DFT results

At the r2SCAN level, orthorhombic Hg$_6$S$_5$Se (space group Pmm2) shows a density of 7.505 g/cm³, a mean nearest-neighbour distance of 2.571 Å, a cell parameter a of 4.218 Å, a lattice parameter b of 12.67 Å, a c-axis lattice parameter of 5.972 Å and a mean Hg-site bond distance (CN = 4) of 2.586 Å.